Simulation summary

formula & space group & system & theory & remark & result \\
\hline
Pt4In & I4/m & (100) surface, 12.5 Å film & DFT-r2SCAN & - & WF 5.0 eV \\
CoSe2 & C2/m & (100) surface, 8.8 Å film & HSE03 & - & DOS near E_F (about ±0.2 eV) 0.499 states/eV per atom \\
4H-Br2Cd & - & ultrathin sheet, 2-layer & HSE12s & - & E_vac − E_VBM 8.2 eV \\
Y2RuIr3Si4 & P-4m2 & Sn substituting for Si (site 2 of 3), 1 in 16 & r2SCAN+SOC & doubtful: it includes the strain energy of another functional's geometry & substitution energy 1.7 eV \\
K2PtSb2 & #63 & - & DFT-PBEsol & doubtful & m_h* (harmonic average over directions) 1.692 mₑ \\
SeTeZn2 & #26 & - & DFT-PBEsol & - & formation energy -0.5 eV per atom \\
Cu11Al & P-62m & (10-10) surface, 3.8 Å film & BEEF-vdW & - & computed band-gap energy 0.0 eV \\
NiSbSn(0001) & #166 & thickness t = 7.0 Å & rMS-RPBEl & - & WF 4.2 eV \\